ordered Hf0.25Ti0.75O2 (space group C222, no. 21) by HSE06 -> theoretical direct gap E_g^dir 3.81 eV, theoretical E_g^SOC 3.81 eV
GdTiNbO6 (space group Pna21) by HSE06 -> theoretical direct gap E_g^dir 4.67 eV